Simulation summary

With HSE06, we obtain for PdAuIn2 intermetallic in P4/mmm (at a pressure of 5 GPa) a density of states N(E) averaged over approximately EF ± 0.2 eV of 0.214 states/eV per atom and a mean carrier speed at the Fermi energy of 12.19 10⁵ m/s.
Calculations on Y2In2S (yttrium indium sulfide) in R-3m (biaxially strained by +2% in the (0001) plane) with HSE12s+SOC yield a density of states N(E) averaged over approximately EF ± 0.2 eV of 0.515 states/eV per atom, an E_strained − E_unstrained of 5.536 meV atom⁻¹ and an avg. in-plane stress (+ = tension) of 1.583 GPa.
With LDA+SOC, we obtain for GaAlNAs in P3m1 (at a pressure of 6 GPa) a density of states N(E) averaged over approximately EF ± 0.2 eV of 0.141 states/eV per atom.
Calculations on FePt2Ni intermetallic in P4/mmm (-0.75% strain applied along the [001] axis) with r2SCAN yield a density of states N(E) averaged over approximately EF ± 0.2 eV of 0.575 states/eV per atom, a mean carrier speed at the Fermi energy of 4.376 10⁵ m/s, a spin polarization near EF of -54.09 %, a largest local spin magnetic moment μ_spin of 3.494 μ_B, an E_strained − E_unstrained of 0.396 meV atom⁻¹ and a σ (uniaxial, tension positive) of -1.359 GPa.